Computed values

We ran PBEsol on perovskite-phase SrHfO$_{3}$ with Sr and O vacancies (1 and 1, respectively, per 8 formula units) (lowest in energy of the configurations tested, no applied stress, space group Pm, referred to pseudocubic axes a ≤ b ≤ c) (remark: not checked against measurements; includes local shifts around the defects) and found that its mean polar off-centring of hafnium along the a axis is 0.017 Å, its average polar shift of Hf in the b direction is 0.029 Å, its avg. Hf polar shift ∥ c is 0.000 Å and its polarization P from ionic displacements and formal charges is 5.7 μC/cm².
When a perovskite SrHfO$_{3}$ supercell of 8 formula units with 1 Hf replaced by Al and 1 H added interstitially (lowest-energy config. found, stress = 0, SG P1, pseudocubic a ≤ b ≤ c) is calculated with r²SCAN+rVV10 (remark: not checked against measurements; includes local shifts around the defects), the mean polar off-centring of hafnium along the a axis is 0.008 Å, the average polar shift of Hf in the b direction is 0.002 Å, the avg. Hf polar shift ∥ c is 0.004 Å and the polarization P from ionic displacements and formal charges is 2.2 μC/cm².
We ran PBEsol on SrHfO$_{3}$ perovskite (2 La_Sr + 1 Sr vacancy per 8 f.u.) (lowest in energy of the configurations tested, no applied stress, space group Pm, referred to pseudocubic axes a ≤ b ≤ c) (remark: not checked against measurements; includes local shifts around the defects) and found that its mean polar off-centring of hafnium along the a axis is 0.000 Å, its average polar shift of Hf in the b direction is 0.010 Å, its avg. Hf polar shift ∥ c is 0.010 Å and its polarization P from ionic displacements and formal charges is 3.5 μC/cm².
When perovskite-phase SrHfO$_{3}$ with 2 tantalum substituted for hafnium and 1 strontium vacancy for every 8 formula units (lowest-energy config. found, stress = 0, SG P1, pseudocubic a ≤ b ≤ c) is calculated with r²SCAN+rVV10 (remark: not checked against measurements; includes local shifts around the defects), the mean polar off-centring of hafnium along the a axis is 0.002 Å, the average polar shift of Hf in the b direction is 0.004 Å and the avg. Hf polar shift ∥ c is 0.016 Å.
When perovskite SrHfO$_{3}$ with 1 Hf replaced by Ga and 1 O by F in a supercell of 8 formula units (lowest-energy config. found, stress = 0, SG P1, pseudocubic a ≤ b ≤ c) is calculated with PBEsol (remark: not checked against measurements; includes local shifts around the defects), the mean polar off-centring of hafnium along the a axis is 0.001 Å, the average polar shift of Hf in the b direction is 0.005 Å, the avg. Hf polar shift ∥ c is 0.021 Å and the polarization P from ionic displacements and formal charges is 1.2 μC/cm².
We ran LDA on the layered Ruddlesden-Popper perovskite Ca$_{3}$Hf$_{2}$O$_{7}$ ((001) film at 0% biaxial strain, space group Cmc21, the ideal Ruddlesden-Popper cell's axes a ≤ b) (remark: not checked against measurements) and found that its mean polar off-centring of hafnium along the a axis is 0.037 Å, its average polar shift of Hf in the b direction is 0.037 Å, its avg. Hf polar shift ∥ c is 0.000 Å and its polarization P from ionic displacements and formal charges is 13.8 μC/cm².
We ran PBEsol on SrHfO$_{3}$ perovskite with 2 H_i and 1 V_Sr per 8 f.u. (lowest in energy of the configurations tested, no applied stress, space group Pm, referred to pseudocubic axes a ≤ b ≤ c) (remark: not checked against measurements; includes local shifts around the defects) and found that its mean polar off-centring of hafnium along the a axis is 0.050 Å, its average polar shift of Hf in the b direction is 0.000 Å, its avg. Hf polar shift ∥ c is 0.011 Å and its polarization P from ionic displacements and formal charges is 6.7 μC/cm².
When perovskite SrHfO$_{3}$ with 1 Hf replaced by Sc and 1 O by F in a supercell of 8 formula units (lowest-energy config. found, stress = 0, SG P1, pseudocubic a ≤ b ≤ c) is calculated with r²SCAN+rVV10 (remark: not checked against measurements; includes local shifts around the defects), the mean polar off-centring of hafnium along the a axis is 0.001 Å, the average polar shift of Hf in the b direction is 0.019 Å, the avg. Hf polar shift ∥ c is 0.004 Å and the polarization P from ionic displacements and formal charges is 1.5 μC/cm².